the reaction CH3CH2CH2* → CH3CHCH2* + H* on Si-terminated tetragonal MoSi2(112) by rev-vdW-DF2 (remark: not checked against measurements) -> reaction energy (each species adsorbed separately) 0.26 eV
(2×1)-reconstructed Si(100) carrying one H on every dimer atom, etch step (*Si)2(*SiH)CH + H2O2(g) → (*Si)2CH(OH) + *SiH(OH) (H2O2 breaking the C-Si dimer bond; C in place of the reacting Si atom), surface unit cell of 1.18 nm² by RPBE//r2SCAN+rVV10 (remark: not checked against measurements) -> reaction energy (from the separated reactants to the product) -3.22 eV
reaction Ru(MeCp)2* → Ru(cyclo[C(CH2)CHCHCHCH])(MeCp)* + H* on Ru(0001) by RPBE//rev-vdW-DF2 (remark: this method puts whole depositions too far uphill) -> reaction energy (each species adsorbed separately) -0.96 eV
Br atom transfer from adsorbed NbBr4 to the Si-terminated NbSi2(10-12) surface, leaving NbBr3* by rev-vdW-DF2 (remark: this method puts whole depositions too far uphill; the surface itself rearranges) -> reaction energy (each species adsorbed separately) -0.60 eV
elementary step MoOI3* + * → MoOI2* + I* on Mo(110) by optB88-vdW//rev-vdW-DF2 (remark: this method puts whole depositions too far uphill) -> reaction energy (each species adsorbed separately) -0.25 eV
a-HfO2 with an OH site density of 6.7 sites/nm², reaction [C4H10N]* + HfCp(NMe2)3 → NMe2* + [C4H10N]Hf(C5H5)(NMe2)2 (HfCp(NMe2)3 = (cyclopentadienyl)tris(dimethylamido)hafnium) at a full inhibitor layer of butylamine (bound by BuNH2 + OH* → C4H10N* + H2O; 4.2 per nm²), less one molecule per cell,, 1.19 nm² surface unit cell by rev-vdW-DF2//r2SCAN+rVV10 (remark: not checked against measurements; one patch of a glass that a learned potential made) -> reaction energy (from the separated reactants to the separated products) 0.27 eV
CH3C(N)NC(CH2)CH2O* + O* → CH3C(N)NC(CH2)CHO* + OH* step on the (111) surface of Cu by RPBE//rev-vdW-DF2 (remark: not checked against measurements) -> reaction energy (each species adsorbed separately) -0.07 eV
H atom transfer from adsorbed CH2OH to the Si-terminated TaSi2(10-12) surface, leaving CHOH* by optB88-vdW//rev-vdW-DF2 (remark: not checked against measurements; the surface itself rearranges) -> reaction energy (each species adsorbed separately) 0.42 eV
amorphous Si3N4 surface with 4.3 NH2 nm⁻² and 4.3 NH nm⁻², reaction N-H* + Hf(OtBu)4 → N-Hf(OtBu)3* + tBuOH (Hf(OtBu)4 = tetrakis(tert-butoxo)hafnium), 2.33 nm² surface unit cell by optB88-vdW//r2SCAN+rVV10 (remark: not checked against measurements; its edge-sharing tetrahedra may be unusually reactive; one patch of a glass that a learned potential made; the slab has a lower form) -> reaction energy (from the separated reactants to the adsorbed products) -1.46 eV, reaction energy (from the separated reactants to the separated products) -0.69 eV, desorption energy of the gaseous product 0.77 eV
reaction IrCl* → Ir* + Cl* on Ir(111) precovered with 7.8 CO per nm², 1.03 nm² surface supercell by r2SCAN+rVV10//rev-vdW-DF2 (remark: this method puts whole depositions too far uphill; the layer rearranges into a higher form than its reference, and a lower one may exist) -> reaction energy (each species adsorbed separately) 0.76 eV
hydroxylated anatase TiO2(001) (4.7 terminal OH nm⁻²), reaction O-H* + Ti(NMe2)4 → O-Ti(NMe2)3* + HNMe2 (first ligand exchange), surface cell area 1.28 nm² by rev-vdW-DF2//r2SCAN+rVV10 (remark: not checked against measurements) -> reaction energy (from the separated reactants to the separated products) -1.20 eV, reaction energy (from the separated reactants to the separated products, at the best site found) -1.48 eV, reaction energy (from the separated reactants to the adsorbed products, before desorption) -1.78 eV, desorption energy of the gaseous product 0.57 eV
Al(CH3)Cl2* → AlCl2* + CH3* on Rh(111) by r2SCAN+rVV10//rev-vdW-DF2 (remark: this method puts whole depositions too far uphill; the slab's lower magnetic state isn't used) -> reaction energy (each species adsorbed separately) -0.17 eV
amorphous SiC:H dielectric whose H atomic fraction is 42% (represented by Si40C44H60), reaction Si-C + NH3 → Si-NH2 + H-C of one molecule with one Si-C bond, attack at Si in 4-fold C coordination, breaking a typical 1.88 Å bond to C, which has 2 H and 2 Si nearest neighbors and bond angles of 107°, 108° and 111° with that bond by PBE0-D3(BJ) on r2SCAN+rVV10 geometries (remark: the same calculation in r2SCAN+rVV10 missed its lab check on reaction energies; the glass is a bond-switching model) -> reaction energy (from the free gas and the empty glass, negative if favourable) 1.22 eV
α-cristobalite SiO2(101) with single silanols (one OH per surface Si) at 4.9 per nm², reaction O-Hf(MeCp)2(OMe)* → O-HfH(MeCp)2* + H2C=O (β-hydride elimination; following O-H* + Hf(MeCp)2Me(OMe) → O-Hf(MeCp)2(OMe)* + CH4; the grafted Hf is bonded to one O of the surface), surface cell area 1.63 nm² by HSE06-D3(BJ)//r2SCAN+rVV10 (remark: not checked against measurements) -> reaction energy (to the separated products) 2.51 eV, reaction energy (to the adsorbed products, before desorption) 2.28 eV, desorption energy of the gaseous product 0.23 eV
reaction Al(acac)(CH3)* → Al(acac)* + CH3* on Al/Rh-terminated RhAl(110), acac: acetylacetonate by optB88-vdW//rev-vdW-DF2 (remark: this method puts whole depositions too far uphill) -> reaction energy (each species adsorbed separately) 0.35 eV
4H-SiC(000-1) with single-bilayer steps and hydrogen passivation everywhere but the reaction site, reaction SiH3Cl(g) → SiH3* + Cl* (dissociative adsorption) at two neighbouring atoms of a step's edge (bare Si and bare Si), surface cell area 2.62 nm² by r2SCAN+rVV10 (remark: not checked against measurements; a structure isn't fully relaxed; its electronic state is in doubt) -> reaction energy (from the separated reactants to the product) -3.11 eV
Al(N(CH3)2)2 → Al(N(CH3)2) + N(CH3)2 (all species adsorbed, NiAl(110), Al/Ni termination) by r2SCAN+rVV10//rev-vdW-DF2 (remark: this method puts whole depositions too far uphill) -> reaction energy (each species adsorbed separately) 0.84 eV
reaction ring-C6* → chain-C6* on Al/Sc-terminated Al3Sc(111), chain-C6: a chain of bare carbon atoms, ring-C6: a ring of bare carbon atoms by r2SCAN+rVV10//rev-vdW-DF2 (remark: not checked against measurements) -> reaction energy (each species adsorbed separately) 0.68 eV
amorphous Al2O3 with 7.2 OH per nm², reaction SiMe2(C2H4CF3)(NMe2) → SiMe2(C2H4CF3)* + NMe2* (SiMe2(C2H4CF3)(NMe2) = (dimethylamino)dimethyl(3,3,3-trifluoropropyl)silane), 1.11 nm² cell by optB88-vdW//r2SCAN+rVV10 (remark: not checked against measurements; one patch of a glass that a learned potential made; other bonds change too; the slab has a lower form) -> reaction energy (from the separated reactants to the adsorbed products) -0.15 eV
CH3N(C)CHCN(CH2)CH3* + O* → CH3N(C)CHCN(CH)CH3* + OH* step on the (0001) surface of Co by rev-vdW-DF2 (remark: not checked against measurements) -> reaction energy (each species adsorbed separately) 0.13 eV
reaction Co(iPr-amd)* → Co* + iPr-amd* on Al/Co-terminated CoAl(110), iPr-amd: N,N'-diisopropylacetamidinate by r2SCAN+rVV10//rev-vdW-DF2 (remark: this method puts whole depositions too far uphill; the energy of spin polarization is rev-vdW-DF2's; the program warned about an electronic state; the slab's lower magnetic state isn't used) -> reaction energy (each species adsorbed separately) 0.14 eV
otherwise clean (110)-oriented Al0.5Ga0.5As surface, reaction CH3* + H* → CH4(g) (recombinative desorption) at two bonded surface atoms (Ga-CH3 and As-H), surface cell area 1.36 nm² by ωB97M-V//r2SCAN+rVV10 (remark: not checked against measurements; one random arrangement of the alloy) -> reaction energy (to the separated products) -0.10 eV, reaction energy (to the adsorbed products, before desorption) -0.32 eV, desorption energy of the gaseous product 0.22 eV
amorphous Hf2Si2O5N2, reaction Si-N + H2O → Si-OH + H-N of one molecule with one Si-N bond, lowest found in a search over such bonds by PBE0-D3(BJ) on r2SCAN+rVV10 geometries (remark: the same calculation in r2SCAN+rVV10 missed its lab check on reaction energies; a learned potential made the glass; the search is unsure in glasses with a metal) -> reaction energy (from the free gas and the empty glass, negative if favourable) -2.32 eV
the reaction SiCl2OH* → SiCl2* + OH* on Si-terminated Mo3Si(110) by RPBE//rev-vdW-DF2 (remark: not checked against measurements) -> reaction energy (each species adsorbed separately) 0.30 eV
a-SiO_x with x = 1.75 (simulation cell: Si40O70), reaction Si-Si + H2O → Si-OH + H-Si of one molecule with one Si-Si bond, at one 2.29 Å bond picked for a low transition state and as typical, with the attacked Si bonded to 3 O and 1 Si, and the leaving Si to 3 O and 1 Si at angles of 100°, 109° and 120° to the bond by rev-vdW-DF2 on r2SCAN+rVV10 geometries (remark: the same calculation in r2SCAN+rVV10 missed its lab check on reaction energies; the glass is a bond-switching model) -> reaction energy (from the free gas and the empty glass, negative if favourable) 0.29 eV
H/Ge(110), reaction SiH2(g) + H* → SiH3* (insertion in a surface bond) at a surface Ge atom, surface cell area 1.36 nm² by rev-vdW-DF2//r2SCAN+rVV10 (remark: not checked against measurements; a structure isn't fully relaxed) -> reaction energy (from the separated reactants to the product) -2.79 eV
reaction NiCl2* + SiH3* → NiCl* + SiH3Cl* on Ni-terminated δ-Ni2Si(100) (axes b < a < c) by RPBE//rev-vdW-DF2 (remark: this method puts whole depositions too far uphill) -> reaction energy (each species adsorbed separately) 0.31 eV
reaction Mo((CH3)3CNH)((CH3)3CN)(NH2)* + H* → Mo((CH3)3CN)(NH2)* + (CH3)3CNH2* on Mo/N-terminated β-Mo2N(001) by r2SCAN+rVV10//rev-vdW-DF2 (remark: this method puts whole depositions too far uphill; the program warned about an electronic state) -> reaction energy (each species adsorbed separately) 0.20 eV
elementary step RuH(PF3)* → Ru(PF3)* + H* on the Ru/Si-terminated (110) surface of RuSi in the CsCl structure type by RPBE//rev-vdW-DF2 (remark: this method puts whole depositions too far uphill) -> reaction energy (each species adsorbed separately) 0.47 eV
clean GaAs(001)-c(4×4)β, reaction CBr4(g) → CBr3* + Br* (dissociative adsorption) at the two atoms of one dimer (bare As and bare As), the dimer is the middle one of its block, 1.28 nm² cell by RPBE//r2SCAN+rVV10 (remark: not checked against measurements) -> reaction energy (from the separated reactants to the product) 0.76 eV
hydrogenated amorphous silicon nitride (SiN:H) with 20% H (modelled as Si44N62H26), reaction Si-H + H2 → Si-H + H2 of one molecule with one Si-H bond, at one 1.47 Å bond picked for a low product, with the attacked Si bonded to 1 H and 3 N, and the leaving H to 1 Si by r2SCAN on r2SCAN+rVV10 geometries (remark: the same calculation in r2SCAN+rVV10 missed its lab check on reaction energies; the glass is a bond-switching model; an exchange, so it measures only a rearrangement of the glass) -> reaction energy (from the free gas and the empty glass, with the by-product removed to the gas, negative if favourable) 0.00 eV
W (110), bare, reaction SiMe2(NMe2)2 → SiMe2(NMe2)* + NMe2* (SiMe2(NMe2)2 = bis(dimethylamino)dimethylsilane), 1.13 nm² surface unit cell by RPBE//r2SCAN+rVV10 (remark: not checked against measurements) -> reaction energy (from the separated reactants to the adsorbed products, with the surface annealed) -0.60 eV